Q: What does HSE give for Sn4SO7 in R3, rhombohedral ([0001], [1-100] shear strain component = +1.5%)?
A: The mean nearest-neighbour distance is 2.107 Å, the shortest bond length from S to its first coordination sphere is 2.380 Å and the longest S–X distance (X = first-shell neighbor) is 2.381 Å.